cadmium tin zinc oxide (CdSnZn$_2$O$_4$) (Pm), neutral Zn$_{Sn}$ center, 32-atom supercell, elemental reference states
functional: vdW-DF-cx
remark: doubtful: a label or description may not fit the structure that was computed
formation energy: 0.57 eV

Pt$_3$Cu$_5$ intermetallic (R$\bar{3}$m), neutral V$_{Pt}$ center, Cu-rich limit, 32-atom supercell
functional: r2SCAN+D3(BJ)
formation energy: 1.73 eV

LaYPd6 (P4/mmm), neutral Y-on-Pd antisite (next to 8 Pd and 4 Y), 32-atom cell, from the pure elements
functional: PET-OMat-S (machine-learned potential)
formation energy: 0.35 eV

Ca$_2$Pt$_3$InAl$_4$ intermetallic (P$\bar{4}$m2), neutral Ca$_{i}$ center, 30-atom supercell, elemental reference states
functional: GGA-PBEsol
formation energy: 2.21 eV

RbTaSBr$_4$ (C2), neutral Br$_{S}$ center, 28-atom supercell, elemental reference states
functional: HSE06+D3(BJ)
remark: doubtful: it includes the strain energy of another functional's geometry
formation energy: 0.10 eV

Mg$_2$PdAu$_4$Zn intermetallic (P4/mmm), neutral Zn$_{Mg}$ center (next to 8 Au and 4 Zn), 32-atom supercell, elemental reference states
functional: HSE06
remark: doubtful: it includes the strain energy of another functional's geometry
formation energy: 0.64 eV

NiBi2O6 (Pnnm), neutral O vacancy (site 2 of 2), 36-atom cell, from the pure elements
functional: GGA-PBEsol
formation energy: 0.55 eV

HfCuGeSi (P4/nmm), neutral Hf$_{i}$ center, 32-atom supercell, elemental reference states
functional: SevenNet-l3i5 (machine-learned potential)
formation energy: 2.85 eV

PdRh2Se4 (I41/amd), neutral Rh vacancy, 28-atom cell, from the pure elements
functional: r²SCAN
formation energy: 2.49 eV

TiMoGe4 (C2/m), neutral Mo vacancy, 36-atom cell, from the pure elements
functional: r2SCAN+SOC
remark: doubtful: it includes the strain energy of another functional's geometry
formation energy: 2.98 eV

palladium copper germanide (Pd$_6$Cu$_2$Ge) (P$\bar{6}$2m), neutral Cu$_{Pd}$ center (13-fold site), 27-atom supercell, elemental reference states
functional: MACE-MPA-0 (machine-learned potential)
formation energy: 0.13 eV

HfCoAl$_5$ intermetallic (P4/mmm), neutral Co$_{Al}$ center (12-fold site), 28-atom supercell, elemental reference states
functional: vdW-DF-cx
remark: doubtful: it includes the strain energy of another functional's geometry
formation energy: -0.70 eV

hafnium titanium oxide (HfTi$_3$O$_8$) (C222), neutral Hf$_{Ti}$ center (site 2 of 2), 36-atom supercell, elemental reference states
functional: MACE-MPA-0+D3(BJ) (machine-learned potential)
formation energy: -1.38 eV

Ca2Rh3Al (R-3m), neutral Al-on-Ca antisite, 24-atom cell, from the pure elements
functional: AM05
remark: doubtful: it includes the strain energy of another functional's geometry
formation energy: 0.29 eV

Hf$_2$GaBi$_3$ intermetallic (P$\bar{4}$m2), neutral O$_{i}$ center, 24-atom supercell, elemental reference states
functional: optPBE-vdW
remark: doubtful: it includes the strain energy of another functional's geometry
formation energy: -3.27 eV

platinum gallium silicide (Pt$_4$GaSi) (P4/mmm), neutral V$_{Si}$ center, 24-atom supercell, elemental reference states
functional: MACE-MPA-0 (machine-learned potential)
formation energy: 3.04 eV

TiWRu3Co3 (P-4m2), neutral Co-on-Ru antisite (next to 6 Co, 2 Ru, 2 Ti and 2 W), 32-atom cell, from the pure elements
functional: r²SCAN
formation energy: 0.30 eV

HfZrGa2 (C2), neutral Ga vacancy (next to 2 Ga, 5 Hf and 2 Zr), 32-atom cell, from the pure elements
functional: r²SCAN
formation energy: 3.19 eV

indium manganese gallium fluoride (InMnGaF$_6$) (P312), neutral F$_{i}$ center, 27-atom supercell, elemental reference states
functional: GGA-PBEsol
formation energy: -2.00 eV

Y$_3$Ni$_8$Ga intermetallic (Cm), neutral V$_{Y}$ center (next to 3 Ga, 12 Ni and 1 Y), 36-atom supercell, elemental reference states
functional: HSE06
remark: doubtful: it includes the strain energy of another functional's geometry
formation energy: 1.48 eV

Ge2Si (Cm), neutral Ge vacancy (site 1 of 8), 72-atom cell, Ge-rich
functional: r²SCAN
remark: doubtful: a label or description may not fit the structure that was computed
formation energy: 3.08 eV

barium rhodium boride (BaRh$_2$B$_2$) (I4/mmm), neutral V$_{Rh}$ center, 25-atom supercell, elemental reference states
functional: HSE06
remark: doubtful: it includes the strain energy of another functional's geometry
formation energy: 4.29 eV

Ta$_3$W$_{13}$ intermetallic (Amm2), neutral V$_{W}$ center (site 1 of 7), Ta-rich limit, 32-atom supercell
functional: GGA-PBEsol
formation energy: 3.95 eV

RhZnSn (F-43m), neutral Zn interstitial, 24-atom cell, from the pure elements
functional: SOGGA
remark: doubtful: it includes the strain energy of another functional's geometry
formation energy: -0.30 eV

cadmium mercury sulfide (CdHg$_2$S$_3$) (Cm), neutral V$_{Hg}$ center, 30-atom supercell, elemental reference states
functional: GGA-PBEsol
formation energy: 2.58 eV

MgAg$_3$ intermetallic (C2/m), neutral V$_{Ag}$ center (site 1 of 3), Ag-rich limit, 32-atom supercell
functional: GGA-PBEsol
formation energy: 0.99 eV

tin silicide (Sn$_7$Si$_5$) (Pm), neutral V$_{Sn}$ center (site 7 of 7), Si-rich limit, 24-atom supercell
functional: SevenNet-l3i5 (machine-learned potential)
formation energy: 2.53 eV

TiPdZnAl (F-43m), neutral Ti-on-Pd antisite, 32-atom cell, from the pure elements
functional: GGA-PBEsol
formation energy: 1.20 eV

SrAg$_8$Ga$_4$ intermetallic (C2/m), neutral V$_{Ag}$ center (14-fold site), 26-atom supercell, elemental reference states
functional: MACE-MPA-0 (machine-learned potential)
formation energy: 0.49 eV

niobium tungsten molybdenum silicide (Nb$_2$WMoSi$_8$) (Cmm2), neutral V$_{Si}$ center (next to 4 Nb, 5 Si and 1 W), 36-atom supercell, elemental reference states
functional: MACE-MPA-0 (machine-learned potential)
formation energy: 2.19 eV

Ge$_{15}$Si (Fmm2), neutral V$_{Ge}$ center (site 2 of 5), Ge-rich limit, 32-atom supercell
functional: SevenNet-0 (machine-learned potential)
formation energy: 1.10 eV

scandium zirconium sulfide (Sc$_2$ZrS$_3$) (P6$_3$/mmc), neutral V$_{Sc}$ center, 36-atom supercell, elemental reference states
functional: OFR2
remark: doubtful: it includes the strain energy of another functional's geometry
formation energy: 0.82 eV